{"formula": "Ba2CN2Cl2", "sg": "C2/m, monoclinic", "xc": "SG4", "bulk modulus [GPa]": 38}
{"formula": "MoHf3CN3", "sg": "Pm-3m, cubic", "xc": "MACE-MPA-0 (machine-learned potential)", "bulk modulus [GPa]": 286}
{"formula": "BaLuCuSe3", "sg": "Cmcm", "xc": "GGA-PBEsol", "bulk modulus [GPa]": 54}
{"formula": "sodium hexafluoroplatinate", "sg": "Fm-3m, cubic", "xc": "PET-MAD-S 1.6 (machine-learned potential)", "bulk modulus [GPa]": 31}
{"formula": "Al4PAs3", "sg": "Pm, monoclinic", "xc": "GGA-PBEsol", "bulk modulus [GPa]": 76}
{"formula": "Au3Sn", "sg": "Pmmn", "xc": "HSE", "bulk modulus [GPa]": 107}
{"formula": "Bi2PbO4", "sg": "R-3m, rhombohedral", "xc": "rVV10", "bulk modulus [GPa]": 67}
{"formula": "TiSiC2", "sg": "P6_3mc, hexagonal", "xc": "GGA-PBEsol", "bulk modulus [GPa]": 186}